Calculated properties

rhombohedral MgCdZn3S5 (space group R3m, rhombohedral), +2% uniaxial strain parallel to [1-100] by GGA-PBEsol → lattice constant c 47.83 Å, density 3.888 g/cm³, mean distance to the nearest neighbour 2.352 Å, shortest distance from S to its first shell of neighbours 2.311 Å, longest distance from S to its first shell of neighbours 2.511 Å, mean transverse strain -0.623 %
monoclinic Hf2Zr2S5Te3 (space group Pm, monoclinic) by r2SCAN+D3(BJ)-ATM → density of states within about 0.4 eV of the Fermi level 0.149 states/eV per atom
Hf2PdSb3 (space group P-4m2) by PET-MAD-S 1.6 (machine-learned potential) → volume 22.2 Å³ per atom
rhombohedral W4Rh (space group R-3m, rhombohedral), with the lattice vectors of Nb4Rh by HSE → calculated band gap 0.00 eV
monoclinic Sr4SnPbO8 (space group C2/m, monoclinic) by SG4 → mean electronic relative permittivity 4.326, long-wavelength refractive index (mean over directions) 2.080
LaTaO4 (space group Cmc21), -3.6% biaxial strain in the (010) plane, other dimensions held by HSE06+BSE (remark: doubtful) → binding energy of the lowest direct exciton 0.396 eV, refractive index at 589 nm with excitons 2.256
FrRbAg2Te2 (space group P-3m1), at 3 GPa by HSE → calculated band gap 1.46 eV
Lu2GaTe (space group R-3m) by LDA → density of states within about 0.2 eV of the Fermi level 0.373 states/eV per atom, mean Fermi velocity 5.743 10⁵ m/s